monoclinic ZrO2 (space group P21/c), Ca on Zr's site next to Cl on O's site, charge -2, spin 1/2, on the O site with 3 Zr at a mean 2.09 Å, about C1 symmetry, nucleus: Zr with 6 O at 2.05 to 2.29 Å and 1 Cl at 2.47 Å, with the most spin / DD-PBE0 on HSE06 geometries (remark: hardly checked against measurements for such a metal; much of the isotropic part may be the PAW potential's error; the isotropic part is numerically unsure by about 3 MHz; the orbital term is left out, and may be large; the isotropic part lacks core polarization) / isotropic ⁹¹Zr hyperfine coupling a 63.6 MHz
HZO (space group Pc), Al–W defect pair (Al_Hf–W_Hf), polar orthorhombic phase, Hf and Zr in alternate (001) planes, charge 0, spin 1/2, about C1 symmetry, nucleus: Zr with 7 O at 2.01 to 2.35 Å, 3.46 Å from the atom with the most spin / PBEsol on HSE06 geometries (remark: hardly checked against measurements for such a metal; the isotropic part is numerically unsure by about 3 MHz; the isotropic part lacks core polarization) / isotropic ⁹¹Zr hyperfine coupling a -13.3 MHz